Formula & Space group & Case & Method & Remark & Activation energy of diffusion at a fixed vacancy concentration [eV] \\
\hline
Ni2Al3 & P-3m1 & Os migration by the vacancy mechanism, on Ni's site, paired with a vacancy of Ni & RPBE on r²SCAN geometries & the same calculation in r2SCAN missed its lab check & 2.70 \\
MoP & P6̄m2, no. 187 & vacancy-assisted Rh migration, on Mo's site, paired with a vacancy of Mo & PBEsol on r²SCAN geometries & the same calculation in r2SCAN missed its lab check & 3.73 \\
AuAl2 & Fm-3m & Cd migration by the vacancy mechanism, on Al's site, paired with a vacancy of Al & RPBE on r²SCAN geometries & the same calculation in r2SCAN missed its lab check & 0.81 \\